DFT results

Q: What does DFT (r2SCAN) give for one hydrogen atom captured by a single vacancy in Mo (space group Im-3m, No. 229) (H at a site neighboring 5 Mo)?
A: The vibrational energy ħω of H in the fixed host (lowest of three modes) is 37 meV, the vibrational energy ħω of H in the fixed host (middle of three modes) is 37 meV and the vibrational energy ħω of H in the fixed host (highest of three modes) is 170 meV.

Q: What does DFT (r2SCAN) give for interstitial H (H_i) diffusion in TiSi2 (space group Fddd, No. 70) (a < b < c setting, highest TS for (001) in-plane diffusion, H coordination 2 Si + 1 Ti)?
A: The vibrational energy ħω of H in the fixed host (lower of two modes across the path) is 186 meV and the vibrational energy ħω of H in the fixed host (higher of two modes across the path) is 187 meV.

Task: estimate the DFT (r2SCAN) result for H migration by the interstitial mechanism in TiN (space group Fm-3m) (at the highest saddle for diffusion in three dimensions, H next to 1 N).
Answer: vibrational energy ħω of H in the fixed host (lower of two modes across the path) 177 meV and vibrational energy ħω of H in the fixed host (higher of two modes across the path) 177 meV

Task: estimate the DFT (r2SCAN) result for interstitial H (H_i) diffusion in Ru (space group P6_3/mmc, No. 194) (highest TS for [001] diffusion, H–Ru coordination number 3).
Answer: vibrational energy ħω of H in the fixed host (lower of two modes across the path) 226 meV and vibrational energy ħω of H in the fixed host (higher of two modes across the path) 226 meV

Q: What does DFT (r2SCAN) give for interstitial H (H_i) diffusion in Al3Ti (space group I4/mmm, No. 139) (highest TS for 2D diffusion in the (001) plane, H coordination: 2 Al + 1 Ti)?
A: The vibrational energy ħω of H in the fixed host (lower of two modes across the path) is 170 meV and the vibrational energy ħω of H in the fixed host (higher of two modes across the path) is 190 meV.

Q: What does DFT (r2SCAN) give for interstitial H (H_i) diffusion in HfN (space group Fm-3m, No. 225) (at the top of the highest barrier on the 3D diffusion pathway, 2 Hf and 2 N neighboring H)?
A: The vibrational energy ħω of H in the fixed host (lower of two modes across the path) is 144 meV and the vibrational energy ħω of H in the fixed host (higher of two modes across the path) is 356 meV.

Task: estimate the DFT (r2SCAN) result for H bound to the Zr vacancy in ZrN (space group Fm-3m, No. 225) (H at a site neighboring 1 N).
Answer: vibrational energy ħω of H in the fixed host (lowest of three modes) 84 meV, vibrational energy ħω of H in the fixed host (middle of three modes) 84 meV and vibrational energy ħω of H in the fixed host (highest of three modes) 392 meV

Q: What does DFT (r2SCAN) give for H bound to the Mo vacancy in Mo2C (space group Pbcn, No. 60) (H coordinated by 3 Mo and 1 C)?
A: The vibrational energy ħω of H in the fixed host (lowest of three modes) is 76 meV, the vibrational energy ħω of H in the fixed host (middle of three modes) is 102 meV and the vibrational energy ħω of H in the fixed host (highest of three modes) is 190 meV.

Q: What does DFT (r2SCAN) give for H bound to the Rh vacancy in RhSi (space group Pnma, No. 62) (H coordinated by 1 Rh and 1 Si)?
A: The vibrational energy ħω of H in the fixed host (lowest of three modes) is 73 meV, the vibrational energy ħω of H in the fixed host (middle of three modes) is 126 meV and the vibrational energy ħω of H in the fixed host (highest of three modes) is 195 meV.

Q: What does DFT (r2SCAN) give for H in an interstitial position (H_i) in AlTiN2 (space group I4_1/amd, No. 141) (competing low-energy geometry, H–N coordination number 1, d(H–nearest ideal N site) = 1.00 Å)?
A: The vibrational energy ħω of H in the fixed host (lowest of three modes) is 143 meV, the vibrational energy ħω of H in the fixed host (middle of three modes) is 153 meV and the vibrational energy ħω of H in the fixed host (highest of three modes) is 342 meV.

Q: What does DFT (r2SCAN) give for interstitial H (H_i) diffusion in Ta2N (space group P-31m, No. 162) (highest TS for 2D diffusion in the (001) plane, H coordination: 3 Ta + 1 N)?
A: The vibrational energy ħω of H in the fixed host (lower of two modes across the path) is 203 meV and the vibrational energy ħω of H in the fixed host (higher of two modes across the path) is 239 meV.

Task: estimate the DFT (r2SCAN) result for interstitial H in IrSi (space group Pnma) (most stable site without zero-point energy, H next to 2 Ir and 2 Si).
Answer: vibrational energy ħω of H in the fixed host (lowest of three modes) 62 meV, vibrational energy ħω of H in the fixed host (middle of three modes) 125 meV and vibrational energy ħω of H in the fixed host (highest of three modes) 142 meV

Task: estimate the DFT (r2SCAN) result for H in an interstitial position (H_i) in Al2Au (space group Fm-3m, No. 225) (another low-energy site, H coordinated by 1 Au and 2 Al, 1.56 Å from the closest ideal Al lattice site).
Answer: vibrational energy ħω of H in the fixed host (lowest of three modes) 19 meV, vibrational energy ħω of H in the fixed host (middle of three modes) 155 meV and vibrational energy ħω of H in the fixed host (highest of three modes) 172 meV

Task: estimate the DFT (r2SCAN) result for H trapped at a vacancy of Mo in MoN (space group Pnma) (H next to 1 N).
Answer: vibrational energy ħω of H in the fixed host (lowest of three modes) 89 meV, vibrational energy ħω of H in the fixed host (middle of three modes) 126 meV and vibrational energy ħω of H in the fixed host (highest of three modes) 383 meV

Task: estimate the DFT (r2SCAN) result for interstitial H (H_i) diffusion in Al3Ni2 (space group P-3m1, No. 164) (at the top of the highest barrier on the 3D diffusion pathway, 2 Al and 2 Ni neighboring H).
Answer: vibrational energy ħω of H in the fixed host (lower of two modes across the path) 63 meV and vibrational energy ħω of H in the fixed host (higher of two modes across the path) 245 meV

Task: estimate the DFT (r2SCAN) result for interstitial H in RuTi (space group Pm-3m) (most stable site, H next to 2 Ru and 2 Ti).
Answer: vibrational energy ħω of H in the fixed host (lowest of three modes) 95 meV, vibrational energy ħω of H in the fixed host (middle of three modes) 104 meV and vibrational energy ħω of H in the fixed host (highest of three modes) 259 meV

Task: estimate the DFT (r2SCAN) result for H in an interstitial position (H_i) in RuO2 (space group P4_2/mnm, No. 136) (energetically preferred site, H with 1 neighboring O) (remark: run without spin, though r2SCAN would give the crystal moments).
Answer: vibrational energy ħω of H in the fixed host (lowest of three modes) 107 meV, vibrational energy ħω of H in the fixed host (middle of three modes) 129 meV and vibrational energy ħω of H in the fixed host (highest of three modes) 408 meV

Q: What does DFT (r2SCAN) give for H in an interstitial position (H_i) in Pd2Si (space group P-62m, No. 189) (energetically preferred site, H with 4 neighboring Pd)?
A: The vibrational energy ħω of H in the fixed host (lowest of three modes) is 71 meV, the vibrational energy ħω of H in the fixed host (middle of three modes) is 91 meV and the vibrational energy ħω of H in the fixed host (highest of three modes) is 128 meV.

Task: estimate the RPBE result for interstitial H in Co (space group P63/mmc) (ferromagnetic, most stable site, H next to 6 Co).
Answer: vibrational energy ħω of H in the fixed host (lowest of three modes) 106 meV, vibrational energy ħω of H in the fixed host (middle of three modes) 113 meV and vibrational energy ħω of H in the fixed host (highest of three modes) 113 meV

Task: estimate the DFT (r2SCAN) result for H trapped at a vacancy of Nb in Nb2N (space group P-31m) (H next to 3 Nb and 1 N).
Answer: vibrational energy ħω of H in the fixed host (lowest of three modes) 103 meV, vibrational energy ħω of H in the fixed host (middle of three modes) 113 meV and vibrational energy ħω of H in the fixed host (highest of three modes) 171 meV

Task: estimate the DFT (r2SCAN) result for H bound to the O vacancy in IrO2 (space group P4_2/mnm, No. 136) (H coordinated by 3 Ir and 1 O).
Answer: vibrational energy ħω of H in the fixed host (lowest of three modes) 81 meV, vibrational energy ħω of H in the fixed host (middle of three modes) 103 meV and vibrational energy ħω of H in the fixed host (highest of three modes) 156 meV

Task: estimate the DFT (r2SCAN) result for H migration by the interstitial mechanism in TaC (space group Fm-3m) (at the highest saddle for diffusion in three dimensions, H next to 1 C and 3 Ta).
Answer: vibrational energy ħω of H in the fixed host (lower of two modes across the path) 162 meV and vibrational energy ħω of H in the fixed host (higher of two modes across the path) 162 meV

Q: What does DFT (r2SCAN) give for H in an interstitial position (H_i) in Re (space group P6_3/mmc, No. 194) (energetically preferred site, H with 6 neighboring Re)?
A: The vibrational energy ħω of H in the fixed host (lowest of three modes) is 91 meV, the vibrational energy ħω of H in the fixed host (middle of three modes) is 120 meV and the vibrational energy ħω of H in the fixed host (highest of three modes) is 120 meV.

Q: What does DFT (r2SCAN) give for H bound to the Nb vacancy in NbN (space group P-6m2, No. 187) (H coordinated by 2 Nb and 4 N)?
A: The vibrational energy ħω of H in the fixed host (lowest of three modes) is 112 meV, the vibrational energy ħω of H in the fixed host (middle of three modes) is 181 meV and the vibrational energy ħω of H in the fixed host (highest of three modes) is 213 meV.

Task: estimate the DFT (r2SCAN) result for H in an interstitial position (H_i) in Au (space group Fm-3m, No. 225) (energetically preferred site, H with 4 neighboring Au).
Answer: vibrational energy ħω of H in the fixed host (lowest of three modes) 85 meV, vibrational energy ħω of H in the fixed host (middle of three modes) 85 meV and vibrational energy ħω of H in the fixed host (highest of three modes) 85 meV

Q: What does DFT (r2SCAN) give for interstitial H (H_i) diffusion in ZrB2 (space group P6/mmm, No. 191) (at the top of the highest barrier on the 3D diffusion pathway, 2 B neighboring H)?
A: The vibrational energy ħω of H in the fixed host (lower of two modes across the path) is 149 meV and the vibrational energy ħω of H in the fixed host (higher of two modes across the path) is 285 meV.

Task: estimate the DFT (r2SCAN) result for H in an interstitial position (H_i) in AlTi2N (space group P6_3/mmc, No. 194) (alternative low-energy configuration, H coordinated to 3 Al and 2 Ti, 1.72 Å from the closest Al site of the defect-free lattice).
Answer: vibrational energy ħω of H in the fixed host (lowest of three modes) 76 meV, vibrational energy ħω of H in the fixed host (middle of three modes) 123 meV and vibrational energy ħω of H in the fixed host (highest of three modes) 123 meV

Q: What does DFT (r2SCAN) give for H in an interstitial position (H_i) in Ni2Si (space group Pnma, No. 62) (alternative low-energy configuration, H coordinated to 3 Ni and 2 Si, 1.58 Å from the closest Ni site of the defect-free lattice)?
A: The vibrational energy ħω of H in the fixed host (lowest of three modes) is 99 meV, the vibrational energy ħω of H in the fixed host (middle of three modes) is 120 meV and the vibrational energy ħω of H in the fixed host (highest of three modes) is 135 meV.

Task: estimate the DFT (r2SCAN) result for H in an interstitial position (H_i) in TiSi (space group Pnma, No. 62) (energetically preferred site, H with 4 Ti and 4 Si neighbors).
Answer: vibrational energy ħω of H in the fixed host (lowest of three modes) 101 meV, vibrational energy ħω of H in the fixed host (middle of three modes) 117 meV and vibrational energy ħω of H in the fixed host (highest of three modes) 131 meV

Task: estimate the DFT (r2SCAN) result for interstitial H (H_i) diffusion in Al2Cu (space group I4/mcm, No. 140) (highest TS for [001] diffusion, H–Al coordination number 4).
Answer: vibrational energy ħω of H in the fixed host (lower of two modes across the path) 123 meV and vibrational energy ħω of H in the fixed host (higher of two modes across the path) 123 meV

Task: estimate the DFT (r2SCAN) result for interstitial H in ZrSi2 (space group Cmcm) (most stable site, H next to 2 Si and 2 Zr).
Answer: vibrational energy ħω of H in the fixed host (lowest of three modes) 62 meV, vibrational energy ħω of H in the fixed host (middle of three modes) 149 meV and vibrational energy ħω of H in the fixed host (highest of three modes) 173 meV

Q: What does DFT (r2SCAN) give for H bound to the Al vacancy in AlOs (space group Pm-3m, No. 221) (H with 1 Os and 3 Al neighbors, one Os having left its site to become an antisite on the Al sublattice)?
A: The vibrational energy ħω of H in the fixed host (lowest of three modes) is 86 meV, the vibrational energy ħω of H in the fixed host (middle of three modes) is 88 meV and the vibrational energy ħω of H in the fixed host (highest of three modes) is 236 meV.